Calculated properties

1. bare Mo(110) surface, surface Mo atom (bonded to 10 Mo, and to C of the adsorbate; 0.2 Å above the adsorbate-free surface's top heavy atom) beside reacted thiophene (rearranged), adsorbate coverage of 0.89 per nm²: r2SCAN on r2SCAN+rVV10 geometries (remark: other products may be lower) Q_Bader of Mo (ground state) 0.28 e, Bader charge on core-ionised Mo, counting the hole's positive charge -0.17 e
2. OH-terminated m-HfO₂(1̄11) (terminal OH: 2.3 nm⁻², bridging OH: 2.3 nm⁻²), Mo atom (in F4HMoO; bonded to 4 F and O, and to 2 O of the surface) of the adsorbed product of the step O-MoF5* + H2O → O-MoF4(OH)* + HF (earlier: MoF6 binds at O-H and loses F as HF), adsorbate coverage of 0.76 per nm²: r2SCAN on r2SCAN+rVV10 geometries (remark: the product may have lower forms; less sure, as electrons probably drifted into a level that the hole pulls down) Bader charge on core-ionised Mo, counting the hole's positive charge 2.61 e, Bader electrons gained by the adsorbate upon core-hole creation (overestimates the charge transfer) 0.79
3. clean RuAl(110) surface, Mo atom (in Cl3MoO; bonded to O and 3 Cl, and to 2 Ru of the surface) of reacted MoOCl4 (split into Cl3MoO (on Al and Ru) and Cl (on Al and Ru)), adsorbate coverage of 1.00 per nm²: r2SCAN on r2SCAN+rVV10 geometries (remark: other products may be lower) Q_Bader of Mo (ground state) 1.61 e, Bader charge on core-ionised Mo, counting the hole's positive charge 1.18 e, Bader electrons gained by the adsorbate upon core-hole creation (overestimates the charge transfer) 1.23